{"formula": "Cd2GaNaS2Se2", "sg": "#42", "xc": "r²SCAN+D3(BJ)", "volume [Å³ per atom]": 25.4}
{"formula": "Ga5PdSc", "sg": "#123", "xc": "r2SCAN meta-GGA", "density [g/cm³]": 6.905, "mean distance to the nearest neighbour [Å]": 2.640, "lattice constant a [Å]": 4.266, "lattice constant c [Å]": 6.608, "mean distance from the Pd site to its 8 nearest neighbours [Å]": 2.553}
{"formula": "W2GaC", "sg": "P63/mmc", "case": "at 1.5 GPa", "xc": "r2SCAN meta-GGA", "change in volume [%]": -0.654}
{"formula": "Ca2NbO6Sc", "sg": "#148", "case": "fixed Sr2ScNbO6 cell", "xc": "HSE06 hybrid DFT", "mean distance to the nearest neighbour [Å]": 2.091, "mean distance from the Ca site to its 3 nearest neighbours [Å]": 2.384}
{"formula": "Cd3Mg3S2Se4", "sg": "P3m1", "xc": "r²SCAN+rVV10", "hole mass (harmonic mean over directions) [m_e]": 0.504}
{"formula": "BaBi2CaZn", "sg": "#36", "xc": "PET-OMat-S (machine-learned potential)", "shear modulus (Hill average) [GPa]": 18.66, "Young's modulus (Hill average) [GPa]": 46.55, "Poisson's ratio (Hill average)": 0.247, "longitudinal speed of sound in a polycrystal [km/s]": 2.937, "transverse speed of sound in a polycrystal [km/s]": 1.702, "elastic Debye temperature [K]": 173.5}
{"formula": "CaFH3K2", "sg": "#71", "case": "ε_biax = -1% in the (001) plane", "xc": "DFT (PBEsol)", "energy relative to the unstrained cell [meV/atom]": 1.061, "mean in-plane stress, positive in tension [GPa]": -0.751}
{"formula": "IrNi2Ru3", "sg": "#156", "xc": "PBEsol+DMFT", "largest lasting moment of a d shell in the paramagnet [μB]": 0.214, "largest instantaneous moment of a d shell [μB]": 1.578, "mass enhancement of the quasiparticles": 1.438}